Calculated properties

Formula, Case, Method, Remark, Absolute IR intensity A per cell (E-field perpendicular to the surface) [km/mol]
α-cristobalite SiO2(101) with 4.9 single silanols per nm², "band of the antisymmetric C-H stretch of CH3 bonded to two Al (the higher in wavenumber of 2 such; one mode per cell) at the reacting site after the step O-SiMe3* + Al2Me6 → O-Al2Me5* + SiMe4 (earlier: SiMe3(NMe2) binds at O-H and loses NMe2 as HNMe2), 1.6 nm² cell", rev-vdW-DF2, not checked against measurements; the product may have lower forms, 0.0
otherwise hydrogen-terminated Si(110) surface, "band of the Si-Cl stretch of Cl bonded to Si (mixed with the motion of the slab's own bonds; one mode per cell) at the reacting site after the step SiCl4(g) → SiCl3* + Cl* (at two bonded surface atoms (bare Si and bare Si)), 1.3 nm² cell", DFT (PBEsol), not checked against measurements; the product may have lower forms, 0.0
β-Si3N4(0001) with 6.0 NH2 and 6.0 NH per nm², "band of the twist of NH2 bonded to Hf and Si (mixed with the wag of NH2 bonded to Hf and Si; the higher in wavenumber of 2 such; one mode per cell) at the reacting site before the step N-H* + N-Hf(NH2)3* → (N)2Hf(NH2)2* + NH3 (earlier: HfCl4 binds at N-H and loses Cl as HCl, then NH3 replaces the grafted group's Cl with NH2, releasing HCl (three times)), 1.5 nm² cell", DFT (PBEsol), not checked against measurements, 17